Compound & System & Method & Remark & C_Q(¹⁷O) [MHz] & Electric field gradient asymmetry parameter \\
\hline
amorphous In-Ga-Zn oxide (In:Ga:Zn = 1:3:6) & O atom (bonded to 1 In and 2 Ga; to 1 In, 2 Ga and 1 Zn without the defect; 2.93 Å from the defect) at an O vacancy with one H 4.2 Å away (charge -1; as H on metal; the missing O was bonded to 1 Ga and 3 Zn; the metals nearest to the vacant site are Zn at 1.4 Å, Zn at 1.4 Å, Zn at 1.6 Å, Zn at 3.4 Å and Zn at 3.4 Å) & r²SCAN & such values missed their lab check; a learned potential made the glass; metals trap two of the electrons, and in HSE06 such forms are almost never as stable as charge +1 & 3.78 & 0.80 \\